Computed values

Calculations on N diffusion along the coincidence interface of Mo(110) with N-terminated WC-type TaN(0001) (matched at 15:14 surface cells, rotated by 0.4°, TaN strained by 1.4% and -0.7%) with r²SCAN (remark: this method missed its lab check; an idealized interface) yield an E_seg relative to the most stable bulk Mo site (negative = bound) of -2.16 eV.

With PBEsol + non-self-consistent spin-orbit coupling on rescaled r2SCAN geometries, we obtain for a freestanding [2-1-10]-oriented nanowire, 0.76 nm in diameter, of Pd2Al3 (space group P-3m1, trigonal) (12-atom Al7Pd5 repeat unit) (remark: partly reconstructed from the ideal cut) an electronic density of states at the Fermi energy, N(EF) of 0.452 states/(eV atom).

Calculations on an O atom (bonded to 1 In and 3 Zn; 3.13 Å from the defect) at an O vacancy with one H 2.3 Å away (charge -1; as H on metal; the missing O was bonded to 1 In and 3 Zn; the metals nearest to the vacant site are In at 1.9 Å, Zn at 2.0 Å, Zn at 2.2 Å, Zn at 2.2 Å and In at 3.0 Å) in indium zinc oxide (amorphous, 1 In per 1 Zn) with HSE06 on r2SCAN geometries (remark: such values missed their lab check; a learned potential made the glass; it may ionize in a larger cell; metals trap two of the electrons, and in HSE06 such forms are almost never as stable as charge +1) yield an oxygen-17 quadrupolar coupling C_Q of -1.75 MHz.

Calculations on an m-Hf0.5Zr0.5O2 (-111) slab in vacuum (P21/c, 6 cation layers) (hafnium and zirconium occupying alternate planes, 2 H2O added to each face of the 44 Å² cell) with one-shot HSE06 on r2SCAN+rVV10 orbitals and geometries (remark: not checked against measurements; sensitive to the arrangement of H; the k-mesh can miss a band edge) yield an ionization potential (IP) at the face with the higher vacuum level of 7.32 eV, an ionisation potential referenced to the lower of the two faces' vacuum levels of 7.28 eV, an EA (higher-vacuum-level surface) of 1.82 eV, a depth of the conduction band minimum below the lower of the two surface vacuum levels of 1.78 eV and a theoretical VBM–CBM gap (counting any surface states) of 5.49 eV.

Calculations on V on Zr's site in amorphous ZrB2 (mean over sites) with PBEsol on r2SCAN geometries (remark: not checked against measurements; a learned potential made the glass; sites were chosen for an easy hop of the host's atom) yield an Em into a neighbouring V_Zr of 1.77 eV.

Calculations on the Al_Y–Al_Y pair in bixbyite yttria (most stable geometry for each charge state) with DD-r2SCAN (remark: not checked against measurements) yield a (0/-) acceptor level above the valence band of 5.97 eV, a dε(0/-1)/dP, referenced to the VBM of 36 meV/GPa and a pressure derivative of the (0/-1) level depth below the conduction-band minimum of -7 meV/GPa.

Calculations on an ordered monolayer of the alcohol C8H18O (R-OH → RO* + H*, R = octyl, H* on a surface anion) on clean RuO2(110) (molecular coverage 5.1 nm⁻², 2 per periodic cell) with r2SCAN+rVV10 on rev-vdW-DF2 geometries (remark: this kind of calculation missed its lab check; r2SCAN+rVV10's magnetism here may be an artefact; such changes were mostly too negative; protons moved, so the layer isn't quite the equation's product; without spin, though the layer may be magnetic) yield a work-function modification Δϕ due to the coating of -1.29 eV.

Calculations on Ru diffusion via vacancies in palladium silicide (space group P-62m, hexagonal) (on the Pd sublattice, in a pair with one Pd vacancy) with PBEsol on r2SCAN geometries (remark: not checked against measurements) yield a solute–vacancy binding energy (positive = attractive) of 0.13 eV.

With RPBE on rescaled r2SCAN geometries, we obtain for the H_i-O_i defect pair in aluminum (space group Fm-3m, cubic) (supercell size: 108 sites) (remark: not checked against measurements) an Eb of the most stable configuration found (Eb > 0 for attraction) of 0.123 eV.

Calculations on an O atom (bonded to 2 In and 2 Zn; 3.43 Å from the defect) at an O vacancy holding one H (charge -1; as H on metal; the missing O was bonded to 2 In and 2 Zn; nearest metals Zn at 1.7 Å, Zn at 2.0 Å, In at 2.3 Å, In at 2.4 Å and Ga at 3.5 Å) in amorphous In-Ga-Zn oxide (In:Ga:Zn = 5:1:3) with r²SCAN (remark: such values missed their lab check; a learned potential made the glass; it may ionize in a larger cell; metals trap two of the electrons, and in HSE06 such forms are almost never as stable as charge +1) yield an oxygen-17 quadrupolar coupling C_Q of 1.42 MHz and a ηQ of 0.76.

With TASK on r2SCAN geometries, we obtain for C-substituted cubic BN (F-43m) ([C] = 5.3×10²¹ cm⁻³, 6.25% of N sites) (periodically doped with neutral impurities, r2SCAN cell parameters from before doping, excluding SOC) (remark: not checked against measurements) a shift of the lowest split CBM level upon doping of 0.143 eV, an unfolded spectral weight of the lowest component of the split conduction band minimum of 67 %, an energy of the second-lowest split conduction-band-edge level in the doped crystal relative to the undoped edge of 0.380 eV and a spectral weight of the first excited sublevel of the split conduction band minimum (CBM) of 33 %.

Calculations on Ir_Ti in rutile (titanium dioxide) (spin magnetic moments of 2 and 3 μB in charge states +3 and +2, respectively) with DD-r2SCAN (remark: the spin is unsure; depends on the cell's size; such values missed their lab check) yield a structural relaxation energy of the q = +3 state from the atomic positions of the q = +2 state of 0.57 eV, a dimensionless Huang–Rhys coupling constant S for the defect relaxing in charge state +3 from its charge +2 geometry of 9.2, an effective vibrational quantum ħΩ at charge +3 along the generalized coordinate Q between charge states +3 and +2 of 48 meV, a structural relaxation energy of the q = +2 state from the atomic positions of the q = +3 state of 0.60 eV, a dimensionless Huang–Rhys coupling constant S for the defect relaxing in charge state +2 from its charge +3 geometry of 9.6 and an effective vibrational quantum ħΩ at charge +2 along the generalized coordinate Q between charge states +3 and +2 of 50 meV.